Hf(NH$_{2}$)I(a) → HfI(a) + NH$_{2}$(a), HfN(100), Hf/N termination; rev-vdW-DF2; d$_{TS}$(Hf-N), breaking bond: 3.19 Å; magnitude of the TS imaginary frequency with the slab atoms held fixed: 140 cm-1; net Bader charge on the adsorbate in the activated complex: -0.63 e; ΔZPE‡ (forward): -0.01 eV